First-principles data

According to transition-state theory on r²SCAN+rVV10, the reaction C-H* + RuO4 → C-(RuO4·H)* at a full inhibitor layer of butylphosphonic acid (bound by BuPO3H2 + OH* → PC4H10O3* + H2O; 0.7 per nm²) on methylated amorphous SiO2 (a model of SiOCH), with 2.8 Si-CH3 and 1.4 OH per nm² (1.45 nm² cell, gas at 10 Pa) (remark: not checked against measurements; one patch of a glass that a learned potential made; the slab may have a lower form; with estimated vibrations) has a log10 of the net rate per site in s⁻¹ at 150 °C, for this reaction in the absence of competing ones of -9.6, a log10 of the net rate per site in s⁻¹ at 250 °C, for this reaction in the absence of competing ones of -7.7 and a log10 of the net rate per site in s⁻¹ at 350 °C, for this reaction in the absence of competing ones of -6.7.